Computed values

4H-carborundum [P63mc, no. 186], Sr atom occupying a Si lattice site (Sr_Si), 4H polytype, quasicubic silicon site, -2 charge state, without phonon-electron scattering, orientational average / HSE06 (partly with r2SCAN force constants) + T-matrix and Boltzmann transport (remark: the same calculation in r2SCAN missed its lab check on dopants that give free carriers; the defect's scattering is probably a little low; may not be converged in the phonon mesh; from a small supercell, whose images affect the defect strongly) / defect density required to reduce the lattice thermal conductivity by 10% at room temperature: 1.7e+18 cm^-3 / defect density required to reduce the lattice thermal conductivity by 50% at room temperature: 3.2e+19 cm^-3
zinc-blende indium monophosphide [F-43m, no. 216], Sn atom occupying a P lattice site (Sn_P), charge state -1, free-carrier scattering neglected / PBEsol (partly with r2SCAN force constants) + T-matrix and Boltzmann transport (remark: the same calculation in r2SCAN missed its lab check on dopants that give free carriers; the defect's scattering is probably a little low) / defect density required to reduce the lattice thermal conductivity by 10% at room temperature: 1.7e+18 cm^-3 / defect density required to reduce the lattice thermal conductivity by 50% at room temperature: 4.7e+19 cm^-3